Calculated properties

Task: estimate the ωB97M-V without VV10//ωB97X-D3(BJ) result for gaseous HfCp2Cl (name: chlorobis(cyclopentadienyl)hafnium).
Answer: dipole moment μ 3.20 D

Task: estimate the PBE0-D3(BJ) result for gaseous PMe2Et.
Answer: μ 1.31 D, HOMO energy level -6.30 eV, computed ε$_{LUMO}$ − ε$_{HOMO}$ 6.14 eV, ZPE correction to the electronic energy 370.9 kJ/mol, standard molar entropy S°_m(298 K) 360 J/(mol K) and harmonic wavenumber of the strongest infrared band 3121 cm⁻¹

Q: What does ωB97M-V without VV10//ωB97X-D3(BJ) give for gaseous In(OMe)2 (name: dimethoxoindium)?
A: The dipole moment μ is 2.87 D.

Task: estimate the ωB97M-V without VV10//ωB97X-D3(BJ) result for gaseous CN (name: cyano radical).
Answer: dipole moment μ 1.55 D

Q: What does ωB97M-V without VV10//ωB97X-D3(BJ) give for gaseous Mg(OAc)2 (name: bis(acetato)magnesium)?
A: The dipole moment μ is 0.05 D.

Task: estimate the scalar-relativistic r2SCAN result for an isolated pair of neutral B and Fe atoms (lowest electronic state found, positive if the Fe end is positive).
Answer: μ at 0.35 Å separation -2.28 D, μ at 0.4 Å separation -2.66 D, μ at 0.45 Å separation -2.97 D, μ at 0.5 Å separation -3.22 D, μ at 0.6 Å separation -3.43 D and μ at 0.7 Å separation -2.84 D

Task: estimate the PBE0-D3(BJ) result for gaseous ZrCp2(OH)2.
Answer: μ 1.19 D, HOMO energy level -6.66 eV, computed ε$_{LUMO}$ − ε$_{HOMO}$ 6.34 eV, ZPE correction to the electronic energy 512.4 kJ/mol, standard molar entropy S°_m(298 K) 470 J/(mol K) and harmonic wavenumber of the strongest infrared band 526 cm⁻¹

Task: estimate the PBE0-D3(BJ) result for gaseous Sc(Me-amd)Cp2 (Me-amd: N,N'-dimethylacetamidinate).
Answer: molecular dipole moment 2.48 D, HOMO energy level -5.55 eV, computed HOMO–LUMO separation 4.82 eV, zero-point correction 786.0 kJ/mol and S° at 298 K 583 J/(mol K)